DFT results

* GaF₃(011̄2), fivefold site, ligand transfer F* + TiCl4 → Cl* + TiFCl3, which hands Cl to a top Ga atom (originally bonded to 5 F), 2.01 nm² cell: rev-vdW-DF2//r2SCAN+rVV10 (remark: not checked against measurements) adsorption energy of the unreacted molecule (negative = exothermic) -1.23 eV, E(adsorbed products) − E(separated reactants) -0.70 eV
* amorphous phase of InGaZnO₄ (270 K/ps quench), O atom (bonded to 1 In, 2 Ga and 1 Zn; 2.51 Å from the defect) at an O vacancy holding two H (charge 0; as two H on metals; the missing O was bonded to 2 In and 2 Zn; nearest metals Zn at 1.8 Å, Zn at 2.0 Å, In at 2.2 Å, Ga at 3.4 Å and Ga at 3.5 Å): r²SCAN (remark: not checked against measurements; a learned potential made the glass; includes a lasting rearrangement of the glass; with the core hole its sign may differ) O 1s binding energy shift without final-state effects, relative to the O average in the defect-free film -0.09 eV, initial-state O 1s core-level binding energy shift relative to the same atom in the defect-free structure -0.18 eV
* splitting of chemisorbed Al(CH₃)Br into adsorbed Al(CH₃) and a bromine adatom on Al-terminated Al₃Ti(110): r2SCAN+rVV10//rev-vdW-DF2 (remark: this method puts whole depositions too far uphill) energy of reaction with all species adsorbed separately 0.19 eV
* gas-phase reaction InCp3 + H2O → InCp2(OH) + CpH: CCSD(T)//PBE0-D3(BJ) (remark: not checked against measurements; the saddle lies below the separated products; the barrier from the reactants' complex may be much higher) enthalpy of activation at 298 K (one step, relative to separated reactants) 21.2 kJ/mol
* 3C-SiC [F-43m], Cu on Si's site, in its lowest form at each charge: HSE06 (remark: the spin is unsure; it may have changed its form; not checked against measurements) thermodynamic transition level (0/-1) relative to the valence band maximum, uniaxial stress along [110] giving +1% strain, energetically preferred orientation 1.276 eV
* isolated Co adatom on Os(0001): transition-state theory on PBEsol with r2SCAN+rVV10's prefactor (remark: the same calculation in r2SCAN+rVV10 missed its lab check on barriers) single-path hopping rate in the most favourable direction at 25 °C 740000 s⁻¹, single-path hopping rate in the most favourable direction at 100 °C 1.6e+07 s⁻¹, single-path hopping rate in the most favourable direction at 250 °C 5.2e+08 s⁻¹, single-path hopping rate in the most favourable direction at 400 °C 3.6e+09 s⁻¹
* O-terminated TiN(111) with 1 ML O on the sites of the next N layer and H on 1/3 of the O atoms, reaction O-H* + RuCp2 → O-Ru(C5H5)* + CpH (RuCp2 = bis(cyclopentadienyl)ruthenium), 0.93 nm² cell, gas at 10 Pa: transition-state theory on optB88-vdW//r2SCAN+rVV10 (remark: r2SCAN+rVV10 missed its lab check on sticking probabilities; the path was followed in a higher electronic state) Ea(from adsorbed state, 250 °C) in the Arrhenius rate law 2.13 eV, decadic logarithm of the rate coefficient in s⁻¹ for reaction out of the adsorbed state at 250 °C -7.5, lg(k_rev/s⁻¹), T = 250 °C 9.4, log10 γ (γ = reaction probability per collision) at 250 °C -15.5
* the reaction RhH(PF3)4* → RhH(PF3)3* + PF3* on Rh(111) precovered with 5.1 P per nm², 1.57 nm² cell: r2SCAN+rVV10//rev-vdW-DF2 (remark: the same calculation in rev-vdW-DF2 missed its lab check on clean surfaces' barriers; the slab's lower magnetic state isn't used; it binds differently on the clean surface; the clean surface's cell may differ in width; the clean surface's value is doubtful) transition-state energy relative to that on the clean surface, both referenced to the gas phase 2.56 eV
* polar Pca2₁ ZrO₂ with cation-site Gd and anion-site F fractions of 6.25% and 3.12% respectively, stress-free, one quasi-random Zr30Gd2O62F2 cell, uniform polarization reversal with oxygen crossing the cation planes, through Pbcm: PBEsol (remark: not checked against measurements) polarisation switching barrier 139.0 meV per formula unit, ΔE(reversed − initial), same dopant site occupancy 5.1 meV per formula unit, spontaneous polarization Ps (half the switched charge along c) 65.5 μC cm⁻²
* H-terminated Si(001)-(2×1) with one subsurface Ge atom directly below the reaction site, reaction Si2H6(g) + H* → SiH3* + SiH4(g) (exchange with a surface group; the molecule's Si atom gives one of its own H atoms to the leaving group, and takes the surface's) at a surface Si atom, 2.36 nm² cell: transition-state theory on rev-vdW-DF2//r2SCAN+rVV10 (remark: not checked against measurements) log10 of the number of barrier crossings per second per free site from the gas at 1 Torr, 400 °C -8.5, log10 of the number of barrier crossings per second per free site from the gas at 1 Torr, 600 °C -5.9, log10 of the number of barrier crossings per second per free site from the gas at 1 Torr, 800 °C -4.3, log10 of the number of barrier crossings per second per free site from the gas at 1 Torr, 1000 °C -3.1, log10 of the surface reaction rate constant in s⁻¹, starting from the adsorbed state, at 400 °C -0.3, log10 of the surface reaction rate constant in s⁻¹, starting from the adsorbed state, at 600 °C 2.7
* gas-phase dissociation GeMe3(SiMe3) → GeMe2(SiMe3) + CH3: B2GP-PLYP-D3(BJ)//ωB97X-D3(BJ) (remark: not checked against measurements) bond dissociation energy at 0 K 3.23 eV
* Mo (molybdenum) [Im3̄m], in shear on (110) along [1-11], other stresses relaxed: r²SCAN strain along the plane normal under 1.4% shear 0.0 %, strain along the plane normal under 3.5% shear 0.1 %, strain along the plane normal under 7% shear 0.5 %, strain along the plane normal under 10.5% shear 1.1 %, strain along the plane normal under 14% shear 1.8 %, strain along the plane normal under 17.5% shear 2.6 %
* Cd-for-Sn substitution in a freestanding 1T-phase SnS₂ monolayer: r2SCAN+rVV10 + SOC (remark: one charge is never the lowest in HSE06 (negative U); such values missed their lab check) acceptor ionization energy (0/−1) 1.07 eV, (0/−1) level's depth below the conduction band minimum 0.88 eV, absolute (0/-1) transition level (vacuum level = 0) -6.04 eV, (−1/−2) level relative to the valence band maximum 1.69 eV, (−1/−2) level's depth below the conduction band minimum 0.27 eV, absolute (-1/-2) transition level (vacuum level = 0) -5.42 eV
* lone ruthenium (Ru) atom on free-standing pristine monolayer 1H-MoS₂, lattice stretched 2% in both in-plane directions: rev-vdW-DF2 on r2SCAN+rVV10 geometries (remark: the same calculation in r2SCAN+rVV10 missed its lab check) E_ads at the most favorable site, referenced to the isolated atom, positive for binding 3.29 eV, ΔETS for atom permeation, referenced to the gas-phase atom -1.27 eV
* clean (110) surface of tungsten, Si atom (in ClSi; bonded to Cl, and to 3 W of the surface) of the adsorbed product of the step SiH2Cl2 → SiH2Cl* + Cl*, coverage 0.88 per nm²: r2SCAN ΔSCF on r2SCAN+rVV10 geometries (remark: not checked against measurements; the product may have lower forms) chemical shift of the silicon 2p3/2 binding energy relative to Si with 2 H and 2 Cl neighbours in SiH₂Cl₂ vapour, with the surface's pre-adsorption work function added -3.50 eV, Si 2p3/2 core-level shift excluding final-state screening (vs. Si coordinated to 2 H and 2 Cl in SiH₂Cl₂ gas, adsorbate-free substrate work function added) 0.02 eV, final-state (screening) part of the Si 2p3/2 shift (relative to Si bonded to 2 H and 2 Cl in gaseous SiH2Cl2, after adding the adsorbate-free surface's work function) -3.52 eV
* a-Si₃N₄ slab terminated by NH₂ (4.3 nm⁻²) and NH (4.3 nm⁻²), reaction N-H* + Hf(MeCp)2Me2 → N-Hf(MeCp)2Me* + CH4 (Hf(MeCp)2Me2 = dimethylbis(methylcyclopentadienyl)hafnium) at a full inhibitor layer of acetylacetone (enol) (bound by Hacac + NH2* → C5H7O2* + NH3; 3.4 per nm²), less one molecule per cell,, 1.16 nm² cell: ωB97M-V//r2SCAN+rVV10 (remark: not checked against measurements; its edge-sharing tetrahedra may be unusually reactive; one patch of a glass that a learned potential made; the slab has a lower form) ΔETS (vs. separated reactants) 1.53 eV, reaction barrier from the adsorbed state 2.58 eV, ETS(inhibited) − ETS(uninhibited), each at its best site 1.34 eV, reaction energy between isolated reactants and isolated products -0.43 eV